Calculated properties

With r2SCAN, we obtain for Mn₃Fe₅ (No. 25) a formation energy of 0.06 eV atom⁻¹.
With r2SCAN, we obtain for Mg₂RuH₆ (No. 225) an energy separation ΔE to the next valence band of 0.00 eV.
Calculations on BaNi₄As₂ (No. 166) with r2SCAN yield a distance between the nearest nickel and arsenic atoms of 2.33 Å and a distance between the nearest barium and arsenic atoms of 3.27 Å.
With r2SCAN, we obtain for CsNpVO₆ (No. 74) an electron effective mass m_n* (density of states) of 2.4 m_e, a CB effective density of states at 300 K of 9.1e+19 per cm³, a gap to the next-higher conduction band in the same spin channel of 0.00 eV, a hole density-of-states effective mass of 40 m_e, an effective DOS N_v (T = 300 K) of 6.4e+21 per cm³ and an energy offset ΔE to the next same-spin valence band of 0.00 eV.
Calculations on Ba₂Pd₄InGe₃ (No. 115) with r2SCAN yield a shear elastic modulus of 21.9 GPa, a Young modulus of 60.1 GPa, a Poisson ratio of 0.37, a density of 7.86 g/cm³, an inverse volume compressibility of 79.6 GPa and an elastic anisotropy index Aᵁ of 1.2.
Calculations on Y4AgZn3 (P4/mmm) with r2SCAN yield a ⟨V_Bader⟩(Y) of 17.5 Å³, a ⟨V_Bader⟩(Ag) of 30.3 Å³ and a ⟨V_Bader⟩(Zn) of 27.7 Å³.
With r2SCAN, we obtain for Sc4FeCo (P4/mmm) a partial DOS of Sc 3d states at E_F per eV and Sc atom of 0.53, a partial DOS of Fe 3d states at E_F per eV and Fe atom of 1.20 and a partial DOS of Co 3d states at E_F per eV and Co atom of 0.11.
Calculations on NaBaPdF6 (C2) with HSE06 yield a theoretical lowest direct bandgap of 2.94 eV.
With r2SCAN, we obtain for Ta₂Co₃Rh₃ (No. 47) a stiffness coefficient c11 of 377 GPa, a stiffness coefficient c12 of 217 GPa, a stiffness coefficient c13 of 193 GPa, a stiffness coefficient c22 of 354 GPa, a stiffness coefficient c23 of 187 GPa and a stiffness coefficient c33 of 256 GPa.
Calculations on Ba₄Pt₂Ag₅ (No. 10) with r2SCAN yield a formation energy of -0.40 eV atom⁻¹.
Calculations on Rb₃Th₂NpN₆ (No. 12) with r2SCAN yield an energy above the convex hull of 67 meV atom⁻¹, an atomisation energy per atom of 4.99 eV atom⁻¹, a density of 7.47 g/cm³ and a heat of formation with spin-orbit effects included of -1.079 eV atom⁻¹.
Calculations on BaNiPdGe₂ (No. 119) with r2SCAN yield an average QTAIM charge of Ba of 1.32 e, an average QTAIM charge of Ni of -0.21 e, an average QTAIM charge of Pd of -0.63 e and an average QTAIM charge of Ge of -0.24 e.
Calculations on Sc3Ir2PdAl3 (P-62m) with r2SCAN yield a Sc 3d electron count per atom (filled states) of 1.8, a centre of gravity of the occupied Sc 3d states with respect to the Fermi energy of -2.47 eV, an Ir 5d electron count per atom (filled states) of 8.2, a centre of gravity of the occupied Ir 5d states with respect to the Fermi energy of -2.92 eV, a Pd 4d electron count per atom (filled states) of 9.3 and a centre of gravity of the occupied Pd 4d states with respect to the Fermi energy of -4.26 eV.
Calculations on C₄H₈Br₂CuN₂O₄ (No. 15) with r²SCAN+rVV10 shifted to the HSE06 gap yield a lowest photon energy with direct absorption coefficient α_dir ≥ 1 μm⁻¹ of 3.06 eV, a theoretical absorption onset relative to the band gap of 0.08 eV, a lowest photon energy with direct absorption coefficient α_dir ≥ 10 μm⁻¹ of 3.08 eV, a direct-transition absorption coefficient α(589 nm) of 0.00 per μm and an ideal solar cell efficiency for a 0.5 μm thick absorber with direct absorption only of 3.6 %.
Calculations on Cs2HfIBr5 (I4mm) with r²SCAN+rVV10 yield an unsigned quadrupole coupling constant (QCC) of Hf of 366 MHz, a highest Hf NQR frequency of 78.3 MHz, a principal EFG component V_zz at the I site of 21.8 ×10²¹ V/m², a η_Q(I) of 0.00, an unsigned quadrupole coupling constant (QCC) of I of 363 MHz and a highest I NQR frequency of 109 MHz.
Calculations on CsKBr₂F₂ (No. 107) with r²SCAN + SOC yield a valence-band spin splitting of 0.00 meV and a conduction-band spin splitting of 0.00 meV.